| crystal | space group | case | functional | remark | energy of substitution [eV] |
|---|---|---|---|---|---|
| AuAg$_{3}$ | I4/mmm | Au-site Hg, 1 in every 8 substituted | DFT (PBEsol) | doubtful | 0.01 |
| CaCu$_{2}$Sb$_{2}$O$_{4}$Se$_{2}$ | P$\bar{1}$ | Se-site As, 1 in every 8 substituted | r2SCAN meta-GGA | doubtful: it includes the strain energy of another functional's geometry | 0.98 |
| diiron silicide | P$\bar{3}$m1 | Si-site Bi, 1 in every 12 substituted | r2SCAN meta-GGA | - | 4.22 |
| B2 TiRu | Pm-3m | Be substituting for Ru, 1 in 16 | vdW-DF3-opt1 | doubtful: it includes the strain energy of another functional's geometry | 1.53 |
| Sn$_{2}$TiO$_{4}$ | P4$_{2}$/mbc | Sn-site Ir, 1 in every 8 substituted | r2SCAN meta-GGA | - | 4.44 |
| Mg$_{6}$LaCu$_{2}$ | P4/mmm | Mg-site Au (site 2 of 3), 1 in every 24 substituted | BLYP | doubtful: it includes the strain energy of another functional's geometry | -1.43 |
| AgAl | Fmm2 | Au substituting for Ag (site 2 of 4), 1 in 12 | PET-OMAD-S (machine-learned potential) | - | -0.60 |
| HgZn$_{5}$S$_{4}$Se$_{2}$ | P1 | Zn-site Cd (site 1 of 5), 1 in every 10 substituted | PET-OMAD-S (machine-learned potential) | - | 0.41 |
| tantalum tetrachloride | C2/m | Ta-site Sb, 1 in every 12 substituted | mBEEF | doubtful: it includes the strain energy of another functional's geometry | 2.83 |
| cubic antiperovskite rubidium auride oxide | - | O-site N, 1 in every 7 substituted | optB88-vdW | doubtful: it includes the strain energy of another functional's geometry | 4.80 |
| RuIrCu2Al8 | C222 | Pb substituting for Al (next to 11 Al, 2 Cu, 1 Ir and 1 Ru), 1 in 24 | DFT (PBEsol) | - | 1.31 |
| Ag$_{7}$In | Fm$\bar{3}$m | In-site Pb, 1 in every 4 substituted | r2SCAN+rVV10 | doubtful: it includes the strain energy of another functional's geometry | 0.82 |